Computed values

Ta-Nb-V compound Ta₄Nb₂V in P2₁/m by r²SCAN (remark: doubtful: it includes the strain energy of another functional's geometry) -> energy of mixing from Ta4Nb3 and Ta4V3 in the R-3m structure 15.69 meV/atom